[r2SCAN + one-dimensional multiphonon theory with HSE06 coupling] monoclinic HfO2, vacancy-F pair (V_O–F_O), O sites: CN = 4 to Hf, d_avg = 2.20 Å, and CN = 3 to Hf, d_avg = 2.08 Å, M = 0 μB (q = +1), 1 μB (q = 0) (remark: from an extrapolated curve; near or past the s-wave limit, so it only shows fast capture; such values missed their lab check badly, and real capture can be far faster): σn (direct multiphonon, 300 K, q = +1) = 9.1e-14 cm²